Calculations on WTe2 (tungsten telluride) [R3m] with r²SCAN+rVV10 yield an occupation n_5d per W atom of 5.2, an occupied W 5d band centre relative to the VBM of -2.46 eV, an occupation n_5s per Te atom of 1.8, an occupied Te 5s band centre relative to the VBM of -11.43 eV, an occupation n_5p per Te atom of 4.1 and an occupied Te 5p band centre relative to the VBM of -3.27 eV. With r²SCAN+U, we obtain for Na2Sr2NpO6 [C2/m] an occupation n_6d per Np atom of 1.7, an occupied Np 6d band centre relative to the VBM of -2.74 eV, an occupation n_5f per Np atom of 3.6, an occupied Np 5f band centre relative to the VBM of -1.07 eV, an occupation n_2p per O atom of 4.9 and an occupied O 2p band centre relative to the VBM of -1.59 eV.